Computed values

PBEsol run on LaMn3Si2 (space group P6/mmm), spins alternating (0001) planes finished: average DOS within approximately ±0.4 eV of the Fermi level = 1.038 states/eV per atom, largest single-site spin moment (m_max) = 1.781 μB, energy difference ΔE with respect to the ferromagnetically initialised state = 53.03 meV per Mn atom
r2SCAN run on Ti2Pt2GeSi (space group Pmn21), uniaxial [010] strain of -0.5% (remark: doubtful: the average over energy may be far from the value at the Fermi level itself, and can even change the other way) finished: average DOS within approximately ±0.4 eV of the Fermi level = 0.389 states/eV per atom
PBE+D3(BJ) run on NbW3S7Se (space group P3m1), uniaxial [1-100] strain of +2% finished: average DOS within approximately ±0.4 eV of the Fermi level = 0.191 states/eV per atom, E(ε) − E(0) = 4.407 meV atom⁻¹, longitudinal stress in uniaxial tension (+) or compression (−) = 4.050 GPa
PBE run on TiTaC2 (space group R-3m) finished: average DOS within approximately ±0.4 eV of the Fermi level = 0.291 states/eV per atom